formula & space group & system & method & remark & result \\
\hline
wurtzite ZnO & P63mc & Cu on Zn's site, charge +1, spin 1, about C1 symmetry, nucleus: O with 1 Cu at 1.91 Å and 3 Zn at 1.99 to 2.02 Å, 1.91 Å from the atom with the most spin & HSE06 & the sign means little, as η is near 1 & ¹⁷O quadrupolar coupling constant CQ -1.17 MHz; asymmetry parameter η 1 \\
NiAl(110), terrace coverage 4.3 Cl/nm² & - & etch step *NiCl + *Cl → NiCl2(g) (the Ni is an adatom, and takes Cl from the terrace), 0.92 nm² supercell & rev-vdW-DF2//r²SCAN+rVV10 & not checked against measurements; the product is barely a minimum & ΔE_rxn before desorption of the products 0.25 eV \\
gaseous SnF(OH) & - & name: fluoro(hydroxo)tin & ωB97M-V without VV10//ωB97X-D3(BJ) & not checked against measurements & electronic contribution to the mean static polarizability 6.43 Å3 \\
AlH(CH3)Cl on Al/Co-terminated CoAl(110) & - & - & RPBE//rev-vdW-DF2 & the same calculation in rev-vdW-DF2 missed its lab check on binding energies; some starts fell apart, so it may be short-lived & harmonic Gibbs free energy of adsorption at 10 Pa and 200 °C -0.65 eV; harmonic Gibbs free energy of adsorption at 10 Pa and 300 °C -0.39 eV; harmonic Gibbs free energy of adsorption at 10 Pa and 400 °C -0.13 eV \\
reaction CpH* → (Cp)* + H* on Si-terminated MnP-type RhSi(011) (axes b < a < c) & - & - & rev-vdW-DF2 & - & dTS(C-H), breaking bond 1.64 angstrom; ν‡ (magnitude of the imaginary frequency, fixed slab) 785 1/cm; net atomic Bader charges summed over the adsorbate in the transition state -0.91 e; zero-point energy correction to the forward activation energy -0.20 eV \\
IrO2 & P42/mnm & interstitial Al & r2SCAN & not checked against measurements & E_sol(Al) vs. bulk Al -1.38 eV \\
HfCl4 adsorbate on a clean TiC(100) substrate & - & associative (non-dissociative) adsorption at 0.82 nm⁻² & vdW-DF2 & - & min. d(Hf–C), adsorbate Hf to surface C 2.13 angstrom \\
clean Si(001)-(2×1) surface & - & band of the torsion of SiH2 bonded to Si (mixed with the rock of SiH2 bonded to Ge and Si; Ge-Si stretch of SiH2 bonded to Ge and Si; the higher in wavenumber of 2 such; one mode per cell) at the reacting site after the step Si2H6(g) → Si2H5* + H* (at the two atoms of one dimer (bare Si and bare Ge)), 2.4 nm² surface cell & r²SCAN+rVV10 & the product may have lower forms & participation of the named motion in the band 25 % \\
insertion SiF4(g) + SiH2(g) → SiH2FSiF3(g) & - & - & transition-state theory with Eckart tunneling on r²SCAN-D4//ωB97X-D3(BJ) & the same calculation in ωB97M-V missed its lab check on rates; may be far slower at low pressure & decadic logarithm of the reaction rate constant in cm³ per molecule per second at 100 °C in the high-pressure limit -12.6; decadic logarithm of the reaction rate constant in cm³ per molecule per second at 200 °C in the high-pressure limit -12.6; decadic logarithm of the reaction rate constant in cm³ per molecule per second at 300 °C in the high-pressure limit -12.6; decadic logarithm of the reaction rate constant in cm³ per molecule per second at 400 °C in the high-pressure limit -12.5 \\
pristine C54 TiSi2(001) & - & surface Ti atom (bonded to 8 Si, and to I of the adsorbate; 0.1 Å above the adsorbate-free surface's top heavy atom; one of 2 alike) beside intact adsorbed HfI4, coverage = 0.64/nm2 & r²SCAN on r²SCAN+rVV10 geometries & the thin slab distorts; the surface is metastable, as it has a lower form & atoms-in-molecules (AIM) charge on Ti in the ground state 1.28 e; net Bader charge of the core-ionized titanium atom, core-hole charge included 0.88 e \\
gas-phase reaction Y(iPr)Cl2 → YCl2 + iPr & - & - & PBE0-D3(BJ) & - & r(Y-C), leaving ligand, reactant geometry 2.266 angstrom; total Wiberg-Mayer bond order to the dissociating ligand 0.75; relaxed force constant of the bond that breaks 184 N/m; net charge on the dissociating ligand in the undissociated reactant from Bader analysis -0.55 e; non-ZPE-corrected dissociation energy to fragments in their unrelaxed geometries 283 kJ/mol \\
gaseous SiMe2Et & - & name: ethyldimethylsilicon & ωB97M-V//ωB97X-D3(BJ) & - & Si 3p contribution to the orbital occupied by the extra electron at the optimized anion geometry 60 %; Si 3s contribution to the orbital occupied by the extra electron at the optimized anion geometry 18 %; H 1s contribution to the orbital occupied by the extra electron at the optimized anion geometry 9 %; C 2p contribution to the orbital occupied by the extra electron at the optimized anion geometry 6 %; proportion of the additional electron's orbital in the relaxed negative ion not described by the free atoms' occupied shells 4 %; RMS orbital radius of the additional electron in the relaxed negative ion 2.0 angstrom \\
bare Ru(0001) surface & - & reaction EtOH → OEt* + H* (by O-H scission; EtOH = ethanol), surface cell area 1.01 nm² & r²SCAN+rVV10 & this method missed its lab check on barriers & reaction barrier from the adsorbed state 0.78 eV; transition-state energy referenced to the reactants at infinite separation -0.23 eV \\
gas-phase reaction MoOF4 + SiH3OH → Mo(OSiH3)(OH)F4 & - & second reactant: a molecular model of a lone silanol, in its smallest model; surface modeled: silica & transition-state theory with Eckart tunneling on ωB97M-V//ωB97X-D3(BJ) (ωB97X-V for some structures) & not checked against measurements & decadic logarithm of the reaction rate constant in cm³ per molecule per second at 100 °C in the high-pressure limit -27.5; decadic logarithm of the reaction rate constant in cm³ per molecule per second at 200 °C in the high-pressure limit -24.9; decadic logarithm of the reaction rate constant in cm³ per molecule per second at 300 °C in the high-pressure limit -23.2; decadic logarithm of the reaction rate constant in cm³ per molecule per second at 400 °C in the high-pressure limit -21.9 \\
wurtzite GaN & P63mc & interstitial O, charge -1, spin 1/2, about Cs symmetry, nucleus: Ga with 4 N at 1.83 to 1.97 Å, 1.83 Å from the atom with the most spin & DD-PBE0 on HSE06 geometries & this charge is never the stable one; the sign means little, as η is near 1 & nuclear quadrupole coupling constant (NQCC) of gallium-69 -23.3 MHz \\
wurtzite AlN & P63mc & interstitial W, neutral, 1e20 defects/cm³, averaged over directions & HSE06 (partly with r²SCAN force constants) + T-matrix and Boltzmann transport & the same calculation in r2SCAN missed its lab check; from a small supercell, whose images affect the defect strongly & κ_lat at 300 K with defect-induced IFC changes alone (defect mass set to zero) 182 W/(m·K) \\
reactant complex of the gas-phase reaction Ru(dmbd)(CO)2 + Si(OH)(NH2)3 → RuH(OSi(NH2)3)(dmbd)(CO)2 & - & singlet; second reactant: a molecular model of a silanol on nitride; surface modeled: silicon nitride; dmbd: 2,3-dimethylbutadiene & ωB97X-D3(BJ) & - & relative entropy at 298 K and 1 bar (vs. separated reactants) -209.3 J/(mol K); Ru–N distance for the extra bond between the two reactants 2.25 angstrom; Mayer bond order of the extra ruthenium–nitrogen bond connecting the two reactant fragments 0.39; overall charge on the first reactant's atoms by Hirshfeld (stockholder) partitioning -0.12 e \\
polar orthorhombic (Pca21) ZrO2 with N on 3.12% of the anion sites and compensating vacancies on 1.56% of the O sites & - & epitaxial (001) film, -2% in-plane biaxial strain, Zr32O61N2 supercell, single domain, 1 = long axis, 3 = direction of P with fluorite as reference & r²SCAN+rVV10 & not checked against measurements & C44 85 GPa; C55 94 GPa; C66 134 GPa \\
gaseous Mo(OH)4⁻ & - & quartet, anion of: tetrahydroxomolybdenum & ωB97M-V//ωB97X-D3(BJ) & a ground state's spin is unsure & change in electronic energy from quartet to doublet 0.09 eV \\
c-Ge (Fd-3m) at a substitutional Al doping level of 6.8×10²⁰ cm⁻³ (atomic fraction 1.56%) & - & periodically repeated neutral dopants, lattice constants fixed at the undoped r2SCAN values, no SOC, L-point conduction band edge & HSE06 on r²SCAN geometries & this method missed its lab check & optical band gap widening (undoped host, same hole concentration, jellium background) 0.588 eV; optical effective mass for the same hole doping modelled by a uniform neutralising background instead of dopants 0.289 mₑ; unscreened plasma energy Ep of the host crystal with the same hole density compensated by jellium instead of dopant ions 1.80 eV \\
gas-phase reaction PdCp(allyl) + H2O → PdCp(OH) + propene & - & - & transition-state theory on PBE0-D3(BJ) & not checked against measurements; the saddle lies below the separated products; a ground state's spin is unsure; the products need a change of spin; the barrier from the reactants' complex may be much higher & log10 of the reaction frequency per molecule (s⁻¹) in 100 Pa of co-reactant at 200 °C -8.0; log10 of the reaction frequency per molecule (s⁻¹) in 100 Pa of co-reactant at 300 °C -6.2; log10 of the reaction frequency per molecule (s⁻¹) in 100 Pa of co-reactant at 400 °C -4.9 \\
a-In–Ga–Zn–O with cation ratio In:Ga:Zn = 1:2:1 & - & O atom (neighbours Ga at 1.84 Å (which has 5 O), Ga at 1.87 Å (5 O), In at 2.08 Å (5 O)), melt-quench model no. 3, without defects, 1 eV smearing, energy calibration from the experimental ZnO peak position & r²SCAN with a full core hole & not checked against measurements; a learned potential made the glass & absolute height of the 1st of 4 peaks in the oxygen K-edge absorption spectrum 1.09 Mb; O K-edge XAS peak cross-section (peak 2 of 4) 0.76 Mb; σ_peak (O K-edge XAS, peak 3 of 4) 0.86 Mb; σ_peak (O K-edge, peak 4 of 4) 0.60 Mb \\
strontium- and zirconium-codoped wurtzite GaN, with 25% and 25% of cation sites occupied, respectively & - & σ = 0, monodomain, single SQS configuration, Ga24Sr12Zr12N48 & PBEsol & the same calculation in r2SCAN+rVV10 missed its lab check & piezoelectric coefficient d33 23.2 pm/V; piezoelectric coefficient d31 -8.4 pm/V; piezoelectric coefficient d15 -6.6 pm/V; effective d33,f of a film clamped by its substrate, along c 13.15 pm/V \\
InLa2Si2 & Pbam, No. 55 & r2SCAN-relaxed structure, c < a < b & r²SCAN + spin-orbit coupling + Boltzmann transport with a constant relaxation time & the same calculation in r2SCAN missed its lab check on Hall coefficients for a constant mean free path; a component's sign depends on the scattering that is assumed; so anisotropic that a polycrystal's value can lie far from the mean & ordinary RH at 295 K (H ∥ a, low-field limit, negative if electron-like) -2.77 ×10⁻¹⁰ m³/C; ordinary Hall effect (OHE) coefficient in a weak b-axis magnetic field at 295 K (negative for electrons) 2.72 ×10⁻¹⁰ m³/C; ordinary Hall coefficient R0 in the low-field limit (T = 295 K, H ∥ c, negative for electrons) 29.8 ×10⁻¹⁰ m³/C; directional mean of the ordinary Hall coefficient for ωcτ ≪ 1 at 295 K (RH < 0 for electrons) 9.92 ×10⁻¹⁰ m³/C \\